Simulation summary

LaRhAl11 in P-1, point defect V_Al^0 (next to 12 Al, 1 La and 1 Rh), 26-atom cell, μ_i = μ_i(pure element) / DFT (r2SCAN) / formation energy 0.9 eV
YRuAl11 in P-1, neutral Al vacancy (next to 12 Al, 1 Ru and 1 Y), 26-atom cell, from the pure elements / PET-OMAD-S (machine-learned potential) / formation energy 0.8 eV
perovskite ScVO3, point defect F_i^0, 40-atom cell, μ_i = μ_i(pure element) / GAM (remark: doubtful: it includes the strain energy of another functional's geometry) / formation energy -0.9 eV
Ra2ScPtO6 in Fm-3m, point defect O_i^0, 40-atom cell, μ_i = μ_i(pure element) / DFT (PBEsol) / formation energy 3.8 eV
NbWSi2C4 in P3m1, point defect V_Si^0 (site 1 of 2), 32-atom cell, μ_i = μ_i(pure element) / hybrid DFT (HSE06) (remark: doubtful: it includes the strain energy of another functional's geometry) / formation energy 6.6 eV
Ti2S3 in P-31c, point defect V_S^0, Ti-rich limit, 40-atom supercell / hybrid DFT (HSE06) (remark: doubtful: it includes the strain energy of another functional's geometry) / formation energy 1.0 eV
TiMo5Pt2 in P-4m2, neutral Ti vacancy, 32-atom cell, from the pure elements / PET-MAD-S 1.6 (machine-learned potential) / formation energy 3.9 eV
Sr5Au2Sn5 in C2/m, point defect V_Sr^0 (next to 1 Au, 8 Sn and 5 Sr), 36-atom cell, μ_i = μ_i(pure element) / PET-OMAD-S (machine-learned potential) / formation energy 2.0 eV
In2Al4N5As in P3m1, point defect Al_i^0, 48-atom cell, μ_i = μ_i(pure element) / r²SCAN+D4 (remark: doubtful) / formation energy 3.6 eV
Sc3In3Ga2N8 in Cm, point defect In_Ga^0 (5-fold site), 48-atom cell, μ_i = μ_i(pure element) / DFT (LDA) (remark: doubtful: it includes the strain energy of another functional's geometry) / formation energy 0.4 eV
A15 Mo3Ge, point defect V_Mo^0, Ge-rich limit, 32-atom supercell / DFT (LDA) (remark: doubtful: it includes the strain energy of another functional's geometry) / formation energy 1.9 eV
MgZn5O6 in P-4m2, point defect O_i^0, 48-atom cell, μ_i = μ_i(pure element) / DFT (r2SCAN) / formation energy 1.8 eV
Ti2CrCN2 in Immm, neutral Cr-on-Ti antisite, 30-atom cell, from the pure elements / hybrid DFT (HSE06) (remark: doubtful: it includes the strain energy of another functional's geometry) / formation energy 2.4 eV
PdNi3Se6 in R3, point defect Pd_Ni^0 (site 3 of 3), 30-atom cell, μ_i = μ_i(pure element) / DFT (PBEsol) / formation energy 0.1 eV
LaNiRuGe2 in I-4m2, point defect Ni_Ru^0, 25-atom cell, μ_i = μ_i(pure element) / r²SCAN+rVV10 / formation energy 0.0 eV
Pd3Sn in I4/mmm, point defect Sn_Pd^0 (site 2 of 2), Pd-rich limit, 32-atom supercell / DFT (r2SCAN) / formation energy 3.2 eV
BaZn3P3 in Pm-3n, point defect V_P^0, 28-atom cell, μ_i = μ_i(pure element) / DFT (PBEsol) / formation energy 1.3 eV
Ta2Pt2Se5Te3 in P3m1, point defect Se_Te^0 (site 2 of 3), 36-atom cell, μ_i = μ_i(pure element) / rev-vdW-DF2 (remark: doubtful: it includes the strain energy of another functional's geometry) / formation energy -0.7 eV
CdZn5SSe5 in P3m1, point defect V_Se^0 (site 2 of 5), 36-atom cell, μ_i = μ_i(pure element) / DFT (PBEsol) / formation energy 3.5 eV
Sc2MoGa5 in I4mm, point defect V_Mo^0, 32-atom cell, μ_i = μ_i(pure element) / DFT (PBEsol) / formation energy 1.0 eV
TiPdZn2 in F-43m, point defect V_Zn^0 (next to 4 Pd and 4 Zn), 32-atom cell, μ_i = μ_i(pure element) / PET-MAD-S 1.6 (machine-learned potential) / formation energy 1.8 eV
CaLa3Te4 in Cmmm, point defect V_Ca^0, 32-atom cell, μ_i = μ_i(pure element) / hybrid DFT (HSE06) (remark: doubtful: it includes the strain energy of another functional's geometry) / formation energy 1.3 eV
Y6Ge2SbSe3 in P-1, neutral Ge vacancy, 36-atom cell, from the pure elements / DFT (LDA) (remark: doubtful: it includes the strain energy of another functional's geometry) / formation energy 2.9 eV
VRu4Ge3 in I4/mmm, point defect v_Ru^0, 32-atom cell, μ_i = μ_i(pure element) / PET-OMat-S (machine-learned potential) / formation energy 0.9 eV